Simulation summary

ZrNbC2 (R-3m)
functional: DFT (r2SCAN)
resistivity times mean free path along worst axis: 11.5 ×10⁻¹⁶ Ω m²